{"formula": "baddeleyite (ZrO2)", "case": "Cl–vacancy defect pair (ClO–VO), charge 0, spin 1/2, on the O site with 3 Zr at a mean 2.09 Å and the O site with 3 Zr at a mean 2.09 Å, about C1 symmetry, nucleus: Zr with 6 O at 2.03 to 2.32 Å, 4.01 Å from the atom with the most spin", "xc": "HSE", "remark": "hardly checked against measurements for such a metal; much of the isotropic part may be the PAW potential's error; the isotropic part is numerically unsure by about 3 MHz; the orbital term is left out, and may be large; the isotropic part lacks core polarization", "isotropic component of the ⁹¹Zr hyperfine tensor [MHz]": 16.3}